Computed values

Q: What does DFT-r2SCAN give for FeNi (C2/m)?
A: The electric field gradient (EFG) V<sub>zz</sub> at iron nuclei is 3.13 ×10²¹ V/m², the EFG asymmetry parameter η at the Fe site is 0.01, the electric field gradient (EFG) V<sub>zz</sub> at nickel nuclei is 1.64 ×10²¹ V/m², the EFG asymmetry parameter η at the Ni site is 0.44, the magnitude of C<sub>Q</sub>(Ni) is 6.42 MHz and the position of the highest-frequency peak in the nickel NQR spectrum is 3.31 MHz.